According to DFT (r2SCAN), monoclinic Ru₃Cu₂O₈ (C2/m) has a shortest distance between two atoms of 1.928 Å. According to DFT (r2SCAN), monoclinic Ru₆Mo (C2/m) has a shortest distance between two atoms of 2.665 Å. At the DFT (r2SCAN) level, monoclinic Pt₂BaAsSb (P2₁/m) shows a shortest distance between two atoms of 2.555 Å. According to DFT (r2SCAN), IrPtGe2 (P21/m) has a shortest distance between two atoms of 2.443 Å. According to hybrid DFT (HSE06), monoclinic CuLa₃O₆ (P2/m) has a shortest distance between two atoms of 1.846 Å. According to DFT (r2SCAN), monoclinic Mo₂La₂C₃ (C2/m) has a shortest distance between two atoms of 2.054 Å. At the DFT (r2SCAN) level, monoclinic Fr₂N₂Br (C2/m) shows a shortest distance between two atoms of 1.166 Å. At the DFT (r2SCAN) level, monoclinic Bi₃AsSe₂ (C2/c) shows a shortest distance between two atoms of 2.940 Å. At the DFT (r2SCAN) level, monoclinic ordered Hf₀.₅Zr₀.₅WC₂ (C2/m) shows a shortest distance between two atoms of 2.190 Å. At the DFT (r2SCAN) level, the tetragonal RbIF (001) surface (I4/mmm) (10.3-Å-thick slab) (remark: doubtful) shows a shortest distance between two atoms of 2.699 Å. At the hybrid DFT (HSE06) level, monoclinic MoScO₄F (C2/m) shows a shortest distance between two atoms of 1.748 Å. According to hybrid DFT (HSE06), monoclinic Zr₂Lu₂O₇ (C2/m) has a shortest distance between two atoms of 1.936 Å. According to hybrid DFT (HSE06), monoclinic KAsF₆ (C2/m) has a shortest distance between two atoms of 1.730 Å. At the DFT (PBEsol) level, monoclinic Ni₆PdCo₃ (P2₁/m) shows a shortest distance between two atoms of 2.383 Å. At the DFT (r2SCAN) level, monoclinic V₃S₄ (C2/m) (remark: not the ground state) shows a shortest distance between two atoms of 2.294 Å. According to DFT (r2SCAN), Au2Cu3Al2 (C2/m) has a shortest distance between two atoms of 2.564 Å. According to DFT (r2SCAN), monoclinic ordered Hf₀.₅Ti₀.₅MoN₂ (C2/m) has a shortest distance between two atoms of 2.140 Å. According to DFT (r2SCAN), monoclinic Sn₂Au (C2/c) has a shortest distance between two atoms of 2.790 Å. At the hybrid DFT (HSE06) level, monoclinic BiSr₄Br₅ (C2/m) shows a shortest distance between two atoms of 3.068 Å. According to hybrid DFT (HSE06), monoclinic Al₂FeLiO₆ (C2/m) (remark: not the ground state) has a shortest distance between two atoms of 1.841 Å. At the DFT (r2SCAN) level, monoclinic Sn₄Au₄Cu₃In (C2/m) shows a shortest distance between two atoms of 2.652 Å. At the hybrid DFT (HSE06) level, monoclinic B₄P₂AsSb (Cm) shows a shortest distance between two atoms of 1.928 Å. At the DFT (r2SCAN) level, In2Sn (C2/m) shows a shortest distance between two atoms of 3.215 Å. At the DFT (r2SCAN) level, monoclinic Al₃Ag₈ (C2/m) shows a shortest distance between two atoms of 2.790 Å. According to DFT (r2SCAN), monoclinic ordered PbCdS₁.₅Te₀.₅ (Cm) has a shortest distance between two atoms of 2.658 Å. According to DFT (r2SCAN), monoclinic B₅P₂AsSb₂ (C2) has a shortest distance between two atoms of 1.967 Å. At the DFT (r2SCAN) level, monoclinic Zn₂IrTi (P2₁/m) shows a shortest distance between two atoms of 2.495 Å. According to DFT (r2SCAN), monoclinic Cu₇Rh₃ (C2/m) has a shortest distance between two atoms of 2.554 Å. At the DFT (r2SCAN) level, monoclinic TiCuTlTe₃ (P2₁/m) shows a shortest distance between two atoms of 2.582 Å. At the DFT (r2SCAN) level, monoclinic VNbC (C2/m) shows a shortest distance between two atoms of 2.080 Å. According to hybrid DFT (HSE06), rhombohedral Al₄CdSb₄S (R3m) has a shortest distance between two atoms of 2.274 Å. At the DFT (r2SCAN) level, TlInTiF6 (Cm) shows a shortest distance between two atoms of 1.843 Å.